Calculated properties

Ta3N5 (tantalum(V) nitride) (#63), (0 0 1) facet, 20.7-Å-thick slab | GGA-PBE | conduction band minimum below the vacuum level 3.57 eV
Bi5SbTe9, ultrathin sheet | r²SCAN | conduction band minimum below the vacuum level 4.36 eV
K2S3 (potassium trisulfide) (#36), (1 0 0) facet, 10.7-Å-thick slab | GGA-PBEsol | conduction band minimum below the vacuum level 3.33 eV
SnGe5(0 0 1) (#12), film thickness: 10.7 Å, termination: H | LDA | conduction band minimum below the vacuum level 4.29 eV
ZnGa2S4 (I-42m), (101) surface, 9.3 Å film | GGA-PBEsol | conduction band minimum below the vacuum level 4.32 eV
Ga3P2As (Cmc21), (110) surface, 11.4 Å film | HSE06@PBE | conduction band minimum below the vacuum level 3.63 eV
ZrOSe(1 0 0) (#129), 7.3-Å-thick slab | GGA-PBE | conduction band minimum below the vacuum level 3.90 eV
Sn2SeS3 (#164), ultrathin sheet, 2 layers thick | PBE+D3(BJ) | conduction band minimum below the vacuum level 5.25 eV
AgP2BiSe6 (R-3), sheet, 4 layers | r2SCAN+D3(BJ) | conduction band minimum below the vacuum level 4.02 eV
Si2N2O (Cmc21), (010) surface, 11.1 Å film | GGA-PBE | conduction band minimum below the vacuum level 3.48 eV
AuBr (P42/ncm), sheet, 3 layers | r2SCAN+D3(BJ) | conduction band minimum below the vacuum level 3.53 eV
MgCdSSe(11-20) (#156), 6.3-Å-thick slab | HSE06@PBE | conduction band minimum below the vacuum level 3.42 eV